| formula | symmetry | system | method | result |
|---|---|---|---|---|
| ZrHfBr7Cl | P1 | - | PBE+D3(BJ) | enthalpy of mixing ΔH_mix from the P2 end members HfZrCl8 and HfZrBr8 1.186 meV/atom |
| Cu3Au-type Pt3Sc | - | yttrium substituting for scandium, 1 in 8 | PET-OMat-S (machine-learned potential) | ΔE_sub 0.3 eV |